DFT results

HSE06 hybrid DFT predicts that Te2O3F3 (space group R-3) has a computed energy band gap of 3.78 eV.
r2SCAN+rVV10 predicts that InSrNaCl6 (space group P-31c) has a main component Vzz of the EFG tensor at Na of 0.126 ×10²¹ V/m², an electric field gradient asymmetry η at the sodium nucleus of 0.00, a magnitude of the Na quadrupole coupling constant of 0.318 MHz, a max. NQR freq. (Na) of 0.159 MHz, a main component Vzz of the EFG tensor at Sr of 3.36 ×10²¹ V/m² and an electric field gradient asymmetry η at the strontium nucleus of 0.00.